1. LiCmP$_{4}$O$_{12}$ (C2/c, No. 15): r²SCAN size of the spin moment μ$_{S}$ per curium atom with spin-orbit interaction included 6.30 μB, net spin magnetic moment including spin–orbit interaction 6.84 μB per formula unit